Calculations on the gas-phase electron-impact dissociative ionization ScF2 + e⁻ → F⁺ + ScF + 2e⁻ with B2GP-PLYP-D3(BJ)//ωB97X-D3(BJ) (remark: not checked against measurements) yield a thermochemical onset at 0 K of 23.87 eV.

With CCSD(T)//ωB97X-D3(BJ), we obtain for the gas-phase dissociation TeH(SiMe3) → Te(SiMe3) + H (remark: not checked against measurements) a BDE(0 K) of 2.74 eV.

Calculations on an α-In2Se3-type monolayer of In2Se3 in its polar form (the polar form is taken with its fourfold metal below and sixfold above, in an applied vertical field D/ε0, positive upward, atoms held fixed) with PBEsol (remark: not checked against measurements) yield a slope of the potential step versus applied field (out-of-plane electronic polarizability per unit area divided by ε_0) of 8.49 angstrom.

With ωB97M-V//r2SCAN+rVV10, we obtain for the reaction OH* + aniline → NHPh* + H2O (surface group's replacement) on hydroxylated β-Ga2O3(010) with a terminal-OH coverage of 5.8 per nm² and a bridging-OH coverage of 5.8 per nm² (A = 1.37 nm² per surface cell) (remark: not checked against measurements) a reactant adsorption energy (negative if bound) of -1.35 eV, an E(separated products) − E(separated reactants) of 0.16 eV, a reaction energy from separated reactants to separated products, best site found of 0.10 eV, a pre-desorption reaction energy, from separated reactants to adsorbed products of -0.36 eV and an E_des of the gaseous product of 0.52 eV.

With HSE06 on r2SCAN+rVV10 geometries, we obtain for B3-type Al0.83Sc0.17N with Ga at 8.33% cation-site occupancy (no applied stress, one SQS realization with cell contents Al36Sc8Ga4N48) (remark: this method missed its lab check) a computed band gap (counting any defect levels) of 4.32 eV.

With PBE0-D3(BJ)//ωB97X-D3(BJ), we obtain for gaseous RhCl(CO)2 (name: dicarbonylchlororhodium) (remark: not checked against measurements) an ionisation energy (vertical) of 9.49 eV, an adiabatic ionization potential of 9.31 eV, a vertical electron affinity EA_v of 1.77 eV, an AEA of 2.25 eV and a vertical detachment energy of the anion of 2.79 eV.

Calculations on the gas-phase reaction GeCl2 → GeCl + Cl with ωB97M(2)//PBE0-D3(BJ) yield a bond dissociation enthalpy at 298 K of 395.9 kJ/mol.

With r2SCAN, we obtain for a Ga atom (bonded to 4 O; 3.71 Å from the defect) at interstitial H (charge +1; as a hydroxyl; nearest metals Ga at 2.6 Å, In at 2.6 Å, Ga at 2.7 Å, In at 2.8 Å and In at 3.0 Å) in amorphous phase of In-Ga-Zn-O with 2:3:1 cation stoichiometry (remark: such values missed their lab check; a learned potential made the glass) a ⁷¹Ga QCC (C_Q) of 10.7 MHz and an EFG asymmetry parameter η of 0.69.